Simulation summary

- zinc-blende ZnO, neutral point defect $\mathrm{V_{Zn}}$, Zn-rich: r²SCAN formation energy 6.1 eV
- D019 MoCo$_{3}$ (space group P6$_{3}$/mmc, no. 194), neutral point defect $\mathrm{V_{Co}}$, Co-rich: r²SCAN formation energy 1.9 eV
- beta-NaFeO2-type MgSiN$_{2}$, neutral point defect $\mathrm{V_{Mg}}$, Mg-rich: r²SCAN formation energy 6.7 eV
- orthorhombic MgHf$_{2}$O$_{5}$ (space group Cmcm, no. 63), neutral point defect $\mathrm{V_{Hf}}$, Hf-rich: r²SCAN formation energy 15.8 eV
- CaAl4 (space group I4/mmm), neutral Ca vacancy, Ca-rich: r²SCAN formation energy 2.3 eV
- orthorhombic Y$_{3}$Rh$_{3}$Ga$_{8}$ (space group Immm, no. 71), neutral point defect $\mathrm{V_{Y}}$, site 2a at 0 0 0, Y-rich: r²SCAN formation energy 3.7 eV
- tetragonal Nb$_{3}$Si$_{2}$ (space group P4/mbm, no. 127), neutral point defect $\mathrm{V_{Nb}}$, site 2a at 0 0 0, Nb-rich: r²SCAN formation energy 2.4 eV
- hexagonal LaPt$_{2}$B (space group P6$_{2}$22, no. 180), neutral point defect $\mathrm{V_{La}}$, La-rich: r²SCAN formation energy 3.8 eV
- BaNi2Si2 (space group Cmcm), neutral Ni vacancy, Ni-rich: r²SCAN formation energy 1.7 eV
- Sn(SeO3)2 (space group P21/c), neutral O vacancy, site 4e at 0.08 0.06 0.74, O-rich: r²SCAN formation energy 2.6 eV
- hexagonal EuPdP (space group P6$_{3}$/mmc, no. 194), neutral point defect $\mathrm{V_{Eu}}$, Eu-rich: r²SCAN formation energy 4.5 eV
- K3Lu(PO4)2 (space group P-3), neutral O vacancy, site 6g at 0.07 0.7 0.08, O-rich: r²SCAN formation energy 4.7 eV
- orthorhombic ZnGa$_{2}$O$_{4}$ (space group Imma, no. 74), neutral point defect $\mathrm{V_{Ga}}$, site 4a at 0 0 0, Ga-rich: r²SCAN formation energy 8.4 eV
- monoclinic Nb$_{6}$C$_{5}$ (space group C2/m, no. 12), neutral point defect $\mathrm{V_{C}}$, site 2a at 0 0 0, C-rich: r²SCAN formation energy 1.2 eV
- mackinawite (FeS), neutral point defect $\mathrm{V_{Fe}}$, Fe-rich: r2SCAN+rVV10 formation energy 0.7 eV
- ε-InSe (space group P$\bar{6}$m2, no. 187), neutral point defect $\mathrm{V_{In}}$, site 2h at 1/3 2/3 0.42, In-rich: r2SCAN+rVV10 formation energy 2.6 eV
- BaZn2Sb2 (space group Pnma), neutral Ba vacancy, Ba-rich: r2SCAN+rVV10 formation energy 3.4 eV
- stannite-type Ag$_{2}$ZnSnS$_{4}$, neutral point defect $\mathrm{V_{Zn}}$, Zn-rich: r²SCAN formation energy 3.2 eV
- monoclinic TiVO$_{4}$ (space group C2/m, no. 12), neutral point defect $\mathrm{v_{O}}$, site 4i at 0.13 0 0.51, O-rich: r2SCAN+U formation energy 4.0 eV
- cubic La$_{4}$MgRu (space group F$\bar{4}$3m, no. 216), neutral point defect $\mathrm{V_{Mg}}$, Mg-rich: r²SCAN formation energy 1.4 eV
- CaNi4Sn2 (space group I4/mcm), neutral Ni vacancy, Ni-rich: r²SCAN formation energy 0.5 eV
- rhombohedral La$_{3}$YIr$_{8}$ (space group R3m, no. 160), neutral point defect $\mathrm{V_{Y}}$, Y-rich: r²SCAN formation energy 3.2 eV
- tetragonal Fe$_{3}$Co$_{4}$Al (space group P4/mmm, no. 123), neutral point defect $\mathrm{V_{Al}}$, Al-rich: r²SCAN (remark: ends as Co on Al's site beside a vacancy of Co) formation energy 3.4 eV
- orthorhombic NdNiAl$_{4}$ (space group Cmcm, no. 63), neutral point defect $\mathrm{V_{Al}}$, site 4a at 0 0 0, Al-rich: r²SCAN formation energy 1.5 eV
- chalcopyrite ZnSnN$_{2}$, neutral point defect $\mathrm{V_{Sn}}$, Sn-rich: r²SCAN formation energy 4.9 eV
- ZrGeO4 (space group I41/a), neutral Zr vacancy, Zr-rich: r²SCAN formation energy 17.2 eV
- orthorhombic FeCo$_{6}$Al$_{5}$ (space group Cmmm, no. 65), neutral point defect $\mathrm{V_{Fe}}$, Fe-rich: r²SCAN (remark: ends as Co on Fe's site beside a vacancy of Co) formation energy 1.9 eV
- CuSbAs2 (space group I-42d), neutral Cu vacancy, Cu-rich: r2SCAN+rVV10 formation energy 0.6 eV
- rhombohedral Li$_{6}$UO$_{6}$ (space group R$\bar{3}$m, no. 166), neutral point defect $\mathrm{V_{O}}$, O-rich: r²SCAN formation energy 5.1 eV
- orthorhombic Ba$_{5}$Sb$_{4}$ (space group Cmce, no. 64), neutral point defect $\mathrm{V_{Ba}}$, site 4a at 0 0 0, Ba-rich: r2SCAN+rVV10 formation energy 3.2 eV
- Sc3NiC4 (space group Immm), neutral Sc vacancy, site 2a at 0 0 0, Sc-rich: r²SCAN formation energy 4.1 eV
- triclinic SrV$_{4}$O$_{10}$ (space group P$\bar{1}$, no. 2), neutral point defect $\mathrm{v_{O}}$, site 2i at 0.08 0.96 0.84, O-rich: r2SCAN+U formation energy 3.0 eV